DFT results

## hydroxylated m-HfO₂(1̄11) slab with 2.3 singly coordinated and 2.3 bridge-bonded OH groups per nm² of surface, C atom (in C5HF6O2; bonded to H and 2 C) of reacted hexafluoroacetylacetone (enol) (split into C5HF6O2 (on Hf) and H (on O)), θ = 0.76 nm⁻²
HSE06 ΔSCF on r²SCAN+rVV10 geometries results
remark: not checked against measurements; other products may be lower
C 1s BE shift from C bonded to H and 2 C in Hhfac vapor: -1.68 eV

## Mo(110)-(2×1) with 0.5 ML of O in threefold hollow sites, C atom (bonded to H, 2 C and Ru; one of 5 alike) of intact adsorbed RuCpEt(CO)2, θ = 0.89 nm⁻²
r²SCAN ΔSCF on r²SCAN+rVV10 geometries results
remark: not checked against measurements
core-level C 1s binding-energy shift (relative to C bonded to H, 2 C and Ru in gaseous RuCpEt(CO)2, after adding the adsorbate-free surface's work function): -1.15 eV
initial-state part of the C 1s shift (relative to C bonded to H, 2 C and Ru in gaseous RuCpEt(CO)2, after adding the adsorbate-free surface's work function): 0.72 eV
final-state (screening) part of the C 1s shift (relative to C bonded to H, 2 C and Ru in gaseous RuCpEt(CO)2, after adding the adsorbate-free surface's work function): -1.87 eV